K2NiF4-type CaNdAlO4 in I4mm was studied in derived from HSE06, and from the Bethe-Salpeter equation (on r2SCAN's bands, from G0W0's gap), with any spin-orbit correction, where its optical gap (first bright exciton, SOC-corrected) equals 5.67 eV.
Within DFT-r2SCAN, a (104)-oriented surface of tetragonal LaPd2Al2 in P4/nmm is found to have a surface energy σ of 1.32 J/m2.
Within r2SCAN+rVV10, a (11-20)-oriented surface of wurtzite magnesium selenide is found to have a surface energy σ of 0.60 J/m2.
Within r2SCAN+rVV10, a (30-1)-oriented surface of monoclinic SiSeS in C2/m is found to have a surface energy σ of 0.13 J/m2.
monoclinic Hf2CoAs in P21/m was studied in DFT-r2SCAN, where its modulus of rigidity equals 87 GPa and its Young's modulus of elasticity equals 219 GPa.
monoclinic Hf5N2 in C2/c was studied in DFT-r2SCAN, where its mean interband contribution to Im ε between 800 and 2500 nm equals 34.0, its average C_abs/V of a small sphere in water (λ = 700–1350 nm) equals 5.8 μm² per μm³ and its average C_abs/V of a small sphere in water (λ = 400–700 nm) equals 16.9 μm² per μm³.
Within DFT-r2SCAN, a (311)-oriented surface of R-niobia is found to have a surface energy σ of 0.61 J/m2.
Within DFT-r2SCAN, Ni3In in Pm-3m is found to have a ρ_calc of 9.55 g/cc, an energy relative to competing phases of 71 meV per atom, an energy of cohesion of 4.13 eV atom⁻¹ and a D(E_F) of 0.67 per eV per atom.
A (110)-oriented surface of tetragonal Ag6Zn7 in I4/mmm was studied in DFT-r2SCAN, where its surface energy σ equals 0.93 J/m2.
A (20-21)-oriented surface of Zr2AlC MAX phase was studied in DFT-r2SCAN, where its surface energy σ equals 1.83 J/m2.
Within r2SCAN+rVV10, the (10-11) surface of Li5Sn2 in R-3m is found to have a surface energy σ of 0.70 J/m2.
Within strained cells' levels (r2SCAN, without spin-orbit coupling), tetragonal LaCdAsO in P4/nmm (temperature: 300, bands: hse06, carriers: holes, doping: 19) is found to have a hole deformation potential Ξ_h of 3.7 eV.